Calculated properties

With r2SCAN+SOC + Boltzmann transport, we obtain for Pd2Nb (space group Immm) (remark: the same calculation in r2SCAN missed its lab check) a λ_a at 295 K, electron mean free path from (ρλ)_a/ρ_ph,a of 6.03 nm, an electron mean free path λ along b at 295 K, from the ρλ product and the phonon-limited resistivity of 7.52 nm, a phonon-limited electron mean free path at 295 K along the c axis, calculated as ρλ divided by the phonon-limited resistivity of 7.39 nm, an electron mean free path along [100], weighted by contribution to the current, at 295 K of 7.51 nm, a b-axis electron mean free path at 295 K (current-weighted average) of 7.98 nm and a current-weighted average electronic mean free path in the c direction at 295 K of 8.44 nm.